Calculated properties

- CdAg2SiSeS3 [#31], (100) slab, slab: large: the study of adsorption in HSE06 (starting from r2SCAN's structures) (remark: at this coverage) H adsorption energy (HSE06) 0.87 eV
- Ni2TmSi2 [#139], (112) slab: the study of adsorption in HSE06 (starting from r2SCAN's structures) H adsorption energy (HSE06) -0.714 eV
- GdCrO3 [Pnma], (100) surface: the study of adsorption in HSE06 (starting from r2SCAN's structures) H adsorption energy (HSE06) -0.46 eV
- Ga2ZnZr [#123], (111) slab: the study of adsorption in HSE06 (starting from r2SCAN's structures) H adsorption energy (HSE06) -0.387 eV
- Ga4Ti2Zr [#139], (101) slab: the study of adsorption in HSE06 (starting from r2SCAN's structures) H adsorption energy (HSE06) -0.56 eV, N adsorption energy (HSE06) -1.15 eV, E_ads(H) − E_ads(N) (HSE06) 0.59 eV
- La2IrGa [P21/m], (10-1) surface: the study of adsorption in HSE06 (starting from r2SCAN's structures) H adsorption energy (HSE06) -0.89 eV, S adsorption energy (HSE06) -3.131 eV, E_ads(H) − E_ads(S) (HSE06) 2.24 eV
- Ti4NbC4 [C2/m], (31-2) surface: the study of adsorption in HSE06 (starting from r2SCAN's structures) H adsorption energy (HSE06) -1.00 eV, N adsorption energy (HSE06) -3.09 eV, E_ads(H) − E_ads(N) (HSE06) 2.09 eV
- Cd2V2O7 [C2/m], (110) surface: the study of adsorption in HSE06 (starting from r2SCAN's structures) H adsorption energy (HSE06) -0.33 eV
- Ga2SiTe [#122], (110) slab: the study of adsorption in HSE06 (starting from r2SCAN+rVV10's structures) H adsorption energy (HSE06) -0.26 eV
- BiNiHf [#51], (100) slab: the study of adsorption in HSE06 (starting from r2SCAN's structures) H adsorption energy (HSE06) -1.102 eV
- InScSe2 [#166], (0001) slab: the study of adsorption in HSE06 (starting from r2SCAN+rVV10's structures) H adsorption energy (HSE06) 1.31 eV
- ordered Mg0.25Zn0.75O [#31], (010) slab: the study of adsorption in HSE06 (starting from r2SCAN's structures) (remark: at this coverage) H adsorption energy (HSE06) 0.319 eV
- GaZr2C [#194], (10-10) slab: the study of adsorption in HSE06 (starting from r2SCAN's structures) H adsorption energy (HSE06) -0.84 eV
- chalcopyrite AlAgTe2, (110) slab: the study of adsorption in HSE06 (starting from r2SCAN's structures) H adsorption energy (HSE06) 0.78 eV
- RuHf6Sb2 [#189], (10-10) slab: the study of adsorption in HSE06 (starting from r2SCAN's structures) H adsorption energy (HSE06) -1.455 eV
- Pb3Th5Ge [#193], (10-10) slab: the study of adsorption in HSE06 (starting from r2SCAN's structures) H adsorption energy (HSE06) -0.80 eV, S adsorption energy (HSE06) -2.92 eV, E_ads(H) − E_ads(S) (HSE06) 2.12 eV
- ZnHgSeS [#160], (11-20) slab: the study of adsorption in HSE06 (starting from r2SCAN's structures) H adsorption energy (HSE06) 0.83 eV
- KZnAs [P63/mmc], (0001) surface: the study of adsorption in HSE06 (starting from r2SCAN's structures) (remark: at this coverage) H adsorption energy (HSE06) 0.89 eV
- Pb3Zr5Ge [#193], (10-10) slab: the study of adsorption in HSE06 (starting from r2SCAN's structures) H adsorption energy (HSE06) -1.08 eV, S adsorption energy (HSE06) -3.13 eV, E_ads(H) − E_ads(S) (HSE06) 2.05 eV
- Cr5CsS8 [#12], (20-1) slab: the study of adsorption in HSE06 (starting from r2SCAN's structures) H adsorption energy (HSE06) 0.52 eV
- Cu2HgSiSeS3 [Cm], (010) surface: the study of adsorption in HSE06 (starting from r2SCAN's structures) (remark: at this coverage) H adsorption energy (HSE06) 0.47 eV
- Cu4SbP10 [#160], (10-11) slab: the study of adsorption in HSE06 (starting from r2SCAN's structures) H adsorption energy (HSE06) -0.254 eV, E_ads of CO (HSE06) -0.74 eV, atomic hydrogen adsorption energy minus CO adsorption energy with the HSE06 hybrid functional 0.49 eV
- Cd3Li2O4 [#166], (10-17) slab, slab: large: the study of adsorption in HSE06 (starting from r2SCAN's structures) (remark: at this coverage) H adsorption energy (HSE06) -0.37 eV
- Nb5Ge3C [P63/mcm], (11-22) surface: the study of adsorption in HSE06 (starting from r2SCAN's structures) H adsorption energy (HSE06) -0.97 eV, N adsorption energy (HSE06) -1.52 eV, E_ads(H) − E_ads(N) (HSE06) 0.55 eV